{"formula": "InAlNSb", "sg": "P3m1", "case": "-1% uniaxial strain along [0001]", "xc": "DFT (PBE)", "density of states within about 0.2 eV of the Fermi level [states/eV per atom]": 0.210, "energy relative to the unstrained cell [meV/atom]": 0.696, "uniaxial stress, positive in tension [GPa]": -1.102}
{"formula": "BaSb2", "sg": "P21/m", "case": "+3% biaxial strain in the (001) plane", "xc": "r2SCAN meta-GGA", "density of states within about 0.2 eV of the Fermi level [states/eV per atom]": 0.124, "energy relative to the unstrained cell [meV/atom]": 11.49, "mean in-plane stress, positive in tension [GPa]": 1.651}
{"formula": "NiCu4", "sg": "C2/m", "case": "-1.5% biaxial strain in the (001) plane", "xc": "LAK", "density of states within about 0.2 eV of the Fermi level [states/eV per atom]": 0.440}
{"formula": "MgAl2CGe", "sg": "P3m1", "case": "-1.2% uniaxial strain along [0001]", "xc": "SCAN", "density of states within about 0.2 eV of the Fermi level [states/eV per atom]": 0.122}
{"formula": "Au", "sg": "Fm-3m", "xc": "r2SCAN meta-GGA", "density of states within about 0.2 eV of the Fermi level [states/eV per atom]": 0.271, "mean Fermi velocity [10⁵ m/s]": 14.23, "shear modulus (Hill average) [GPa]": 18.44, "Young's modulus (Hill average) [GPa]": 53.20, "elastic constant C11 [GPa]": 169.7, "elastic constant C12 [GPa]": 147.8, "measured": "shear modulus 28 GPa (fcc, polycrystal), Young's modulus 80 GPa (fcc, 298 K), C11 192.5 GPa (fcc, single crystal, 300 K), C12 163 GPa (fcc, 298 K)"}
{"formula": "Co2AlPb2", "sg": "P-3m1", "case": "+2% biaxial strain in the (0001) plane", "xc": "r2SCAN meta-GGA", "density of states within about 0.2 eV of the Fermi level [states/eV per atom]": 0.773}
{"formula": "Cd3Ga5", "sg": "Pmm2", "xc": "revPBE+D3", "density of states within about 0.2 eV of the Fermi level [states/eV per atom]": 0.354}
{"formula": "PtCu4", "sg": "R-3m", "case": "+1.5% biaxial strain in the (0001) plane", "xc": "LDA (VWN)", "density of states within about 0.2 eV of the Fermi level [states/eV per atom]": 0.348}